DFT results

Sr2HfGeO6 (Fm-3m) by DFT (r2SCAN) -> theoretical electronic band gap 5.38 eV